| compound | symmetry | method | remark | minimum optical phonon frequency ω_min at the Γ point (imaginary modes negative) [cm⁻¹] |
|---|---|---|---|---|
| monoclinic Nb6CP2 | C2/m | PBEsol | - | 131.2 |
| tetragonal ordered Sr0.8Ca0.2S | I4/mmm | PBEsol | - | 53.72 |
| tetragonal InGa2Te4 | I-42m | PBEsol | - | 18.24 |
| monoclinic AcLaS4 | Cm | PET-OMat-S (machine-learned potential) | - | 61.15 |
| tetragonal Co5Ga4Ge | P4/mmm | r2SCAN | doubtful | 60.19 |
| rhombohedral CrZrCN | R3m | PET-OMat-S (machine-learned potential) | not the ground state | 150.2 |
| monoclinic Fe3Co2Pt4 | C2/m | EAM (force field) | - | 61.37 |
| tetragonal CaPtGeSi2 | I4mm | PBEsol | - | 98.75 |